DFT results

Sr2ZrMnO6 in Fm-3m
functional: DD-RSH-CAM
remark: not the ground state
net magnetic moment: 0.30 μB per atom

NiIn$_3$(100) surface in P4$_2$/mnm, tetragonal, 10.1 Å film
functional: PBEsol
density of states within about 0.2 eV of the Fermi level: 0.563 states/eV per atom

L10 CoNi(110) surface, 6.9 Å film
functional: WC
density of states within about 0.2 eV of the Fermi level: 1.292 states/eV per atom
spin polarisation near the Fermi level: -76.05 %
largest spin moment on one atom: 1.873 μB

Ba3SrNb2O9 in P-3m1, Zr substituting for Nb, 1 in 4
functional: HSE06
calculated widest gap near the Fermi level: 3.538 eV
calculated gap between filled and empty levels: 0.000 eV
net spin moment of the cell: 1 μB
largest spin moment on one atom: 0.301 μB

ZrTiGe4 in F222
functional: vdW-DF3-opt1
density of states within about 0.4 eV of the Fermi level: 0.377 states/eV per atom

YFeF6 in Fm-3m, (001) surface, 4.1 Å film
functional: PBEsol
ionization potential: 6.02 eV

MoIrO6 in P4/mnc, Pt substituting for Ir, 1 in 4
functional: MS-PBEl
remark: doubtful: it includes the strain energy of another functional's geometry
substitution energy: 1.73 eV

Ca4Au2Ge in R-3m, (10-11) surface, 4.3 Å film
functional: HSE06
work function: 2.50 eV

HfTiO4 in Pnc2, Sc substituting for Ti, 1 in 4
functional: LDA+U
net spin moment of the cell: 0.933 μB
largest spin moment on one atom: 0.130 μB

ordered Na$_{0.5}$Li$_{0.5}$BeAs(11$\bar{2}$0) surface in P$\bar{3}$m1, trigonal, 5.7 Å film
functional: TPSS
calculated smallest direct gap: 1.559 eV

Ge$_5$Si$_2$C in Cmm2, orthorhombic, B on the C site, 1 in 4
functional: HISS
remark: doubtful
density of states within about 0.4 eV of the Fermi level: 0.176 states/eV per atom

ordered In$_{0.25}$Ga$_{0.25}$Al$_{0.5}$Sb in P$\bar{4}$2m, tetragonal, neutral Sb self-interstitial, 32-atom cell, from the pure elements
functional: BEEF-vdW
remark: doubtful: it includes the strain energy of another functional's geometry
formation energy: 1.15 eV

Ni$_6$InSb in P$\bar{6}$m2, hexagonal, neutral Ni vacancy (site 1 of 2), 24-atom cell, from the pure elements
functional: LDA
remark: doubtful: it includes the strain energy of another functional's geometry
formation energy: 1.00 eV

BaYAuTe$_3$ in Cmcm, orthorhombic
functional: r2SCAN
volume: 32.3 Å³ per atom

Nb2Te3 in P21/m, neutral Te vacancy (3-fold site), 30-atom cell
functional: PBEsol
remark: doubtful: it relaxed to a cell whose proportions differ from the given one's by over 8%
density of states within about 0.4 eV of the Fermi level: 0.564 states/eV per atom

Y$_6$Se$_2$S$_3$ in P$\bar{1}$, triclinic, neutral Se on the Y site (next to 3 S and 3 Se), 33-atom cell, from the pure elements
functional: HSE06
remark: doubtful: it includes the strain energy of another functional's geometry
formation energy: 2.43 eV

PdAl$_3$(100) surface in Pnma, orthorhombic, 16.8 Å film
functional: r²SCAN+D3(BJ)
surface energy: 1.79 J/m²

D03 Ta$_3$W(110) surface, 9.2 Å film
functional: MGGAC
calculated band gap: 0.00 eV

MgY$_2$Ga$_2$(100) surface in P4/mbm, tetragonal, 7.3 Å film
functional: HSE06
remark: doubtful
density of states within about 0.2 eV of the Fermi level: 0.709 states/eV per atom

MnCoNi$_2$ in P4/mmm, tetragonal
functional: PBEsol
density of states within about 0.4 eV of the Fermi level: 1.359 states/eV per atom
shear modulus (Hill average): 117.5 GPa
Young's modulus (Hill average): 296.2 GPa
elastic constant C11: 282.4 GPa
elastic constant C12: 171.9 GPa
elastic constant C13: 151.1 GPa

ordered Ta$_{0.5}$Nb$_{0.5}$W$_{0.5}$Mo$_{1.5}$(100) surface in P2$_1$/m, monoclinic, 13.5 Å film
functional: r²SCAN+SOC
remark: doubtful: it includes the strain energy of another functional's geometry
surface energy: 3.00 J/m²

L21 TiCo$_2$Al, Nb on the Al site, 12.5% Nb
functional: PBEsol
density of states within about 0.4 eV of the Fermi level: 0.650 states/eV per atom
spin polarisation near the Fermi level: 31.69 %
net spin moment of the cell: 9.698 μB
largest spin moment on one atom: 0.700 μB

SrAu$_3$Ga$_2$ in P6/mmm, hexagonal
functional: HSE06
calculated band gap: 0.00 eV

TaNb4W5 in P4/mmm, neutral W vacancy (site 2 of 3), 40-atom cell, from the pure elements
functional: PBEsol
formation energy: 3.22 eV